Computed values

- beta-HfB2O5, mobile electrons: HSE06 + spin-orbit coupling Seebeck coefficient (1e+18 cm⁻³ doping, 600 K) -709 μV K⁻¹, Seebeck coefficient (1e+19 cm⁻³ doping, 600 K) -511 μV K⁻¹, Seebeck coefficient (1e+20 cm⁻³ doping, 600 K) -316 μV K⁻¹, Seebeck coefficient (1e+21 cm⁻³ doping, 600 K) -143 μV K⁻¹
- Ag2Nb4O11 [Cc]: r2SCAN refractive index for light polarized at θ = 76° from z and φ = 0° from x 2.396, refractive index nb (E ∥ b) 2.481, refractive index for light polarized at θ = 14° from z and φ = 180° from x 2.523